At the rVV10 level, a sheet of VSnS4 (space group P2/c) (1 layer) shows an IP of 6.0 eV.

At the v2-sregTM level, a Ta-on-In substitution (TaIn) in phi-In2Ag (space group No. 140) (1 in 16) shows a D(E) averaged from about 0.4 eV below to about 0.4 eV above EF of 0.462 states/eV per atom.

According to TM, an In-on-Sn substitution (InSn) (site 4 of 6) in Sn6Au2NiPd6 (space group No. 156) (1 in 18) (remark: doubtful: it includes the strain energy of another functional's geometry) has an energy of substitution of 0.0 eV.

According to optB88-vdW, SnIrTe4(010) (space group No. 12) (8.2 Å film) has a D(E) averaged from about 0.2 eV below to about 0.2 eV above EF of 0.581 states/eV per atom.